Computed values

β-Ga2O3 in C2/m, iron dopant on a gallium site next to a zinc dopant on a gallium site, charge 0, spin 2, on the Ga site with 4 O at a mean 1.84 Å and the Ga site with 6 O at a mean 2.00 Å, about C1 symmetry, nucleus: Zn with 4 O at 1.90 to 2.03 Å, part of the defect, 3.37 Å from the atom with the most spin
functional: PBEsol on HSE06 geometries
⁶⁷Zn quadrupolar coupling constant C_Q: 22.8 MHz
spin-up minus spin-down electron count in the atom's Voronoi cell: 0.016 electrons

zinc oxide ZnO, copper dopant on a zinc site next to a nitrogen dopant on an oxygen site, charge -1, spin 1/2, about C3v symmetry, nucleus: Zn with 1 N at 1.92 Å and 3 O at 2.01 to 2.03 Å, 3.09 Å from the atom with the most spin, mean of 3 alike
functional: DD-PBE0 on HSE06 geometries
⁶⁷Zn quadrupolar coupling constant C_Q: -24.4 MHz
spin-up minus spin-down electron count in the atom's Voronoi cell: 0.007 electrons

wurtzite GaN in P63mc, Mn on Ga's site next to Zn on Ga's site, charge 0, spin 3/2, about Cs symmetry, nucleus: Zn with 4 N at 2.00 to 2.13 Å, part of the defect, 3.2 Å from the atom with the most spin
functional: r2SCAN on HSE06 geometries
⁶⁷Zn quadrupolar coupling constant C_Q: 22.1 MHz
spin-up minus spin-down electron count in the atom's Voronoi cell: 0.002 electrons

aluminum nitride AlN, silicon dopant on an aluminum site next to a zinc dopant on an aluminum site, charge +1, spin 1/2, about C1 symmetry, nucleus: Zn with 4 N at 1.95 to 2.22 Å, part of the defect, 2.22 Å from the atom with the most spin
functional: PBEsol on HSE06 geometries
⁶⁷Zn quadrupolar coupling constant C_Q: 44.7 MHz
spin-up minus spin-down electron count in the atom's Voronoi cell: 0.059 electrons

zinc-blende SiGe in F-43m, Zn on Si's site, an ordered alloy, charge -1, spin 1/2, about Cs symmetry, nucleus: Zn with 4 Ge at 2.38 to 2.50 Å, part of the defect, 2.5 Å from the atom with the most spin
functional: PBEsol on HSE06 geometries
remark: probably depends on the cell's size
⁶⁷Zn quadrupolar coupling constant C_Q: 18.1 MHz
spin-up minus spin-down electron count in the atom's Voronoi cell: 0.060 electrons

α-Al2O3 in R-3c, C on Al's site next to Zn on Al's site, charge +1, spin 1/2, about C1 symmetry, nucleus: Zn with 5 O at 1.93 to 2.14 Å, part of the defect, 1.94 Å from the atom with the most spin
functional: PBEsol on HSE06 geometries
⁶⁷Zn quadrupolar coupling constant C_Q: 20.1 MHz
spin-up minus spin-down electron count in the atom's Voronoi cell: 0.059 electrons

monoclinic indium gallium zinc oxide InGaZnO4 in P2/m, rhenium dopant on a gallium site, Ga and Zn ordered in rows, charge +2, spin 1, about Cs symmetry, nucleus: Zn with 4 O at 1.93 to 2.07 Å, 3.29 Å from the atom with the most spin, mean of 2 alike
functional: r2SCAN on HSE06 geometries
⁶⁷Zn quadrupolar coupling constant C_Q: 14.4 MHz
spin-up minus spin-down electron count in the atom's Voronoi cell: 0.006 electrons

tetragonal rutile SnO2, nitrogen dopant on an oxygen site next to a zinc dopant on a tin site, charge +2, spin 1/2, about C1 symmetry, nucleus: Zn with 3 O at 1.86 to 1.91 Å and 1 N at 2.17 Å, part of the defect, 2.17 Å from the atom with the most spin
functional: r2SCAN on HSE06 geometries
⁶⁷Zn quadrupolar coupling constant C_Q: 39.2 MHz
spin-up minus spin-down electron count in the atom's Voronoi cell: 0.035 electrons

gallium phosphide GaP, zinc dopant on a gallium site next to a hydrogen interstitial, charge -1, spin 1/2, about Cs symmetry, nucleus: Zn with 4 P at 2.33 to 2.42 Å and 1 H at 2.44 Å, part of the defect, 3.89 Å from the atom with the most spin
functional: PBEsol on HSE06 geometries
remark: this charge is never the stable one
⁶⁷Zn quadrupolar coupling constant C_Q: 12.2 MHz
spin-up minus spin-down electron count in the atom's Voronoi cell: 0.030 electrons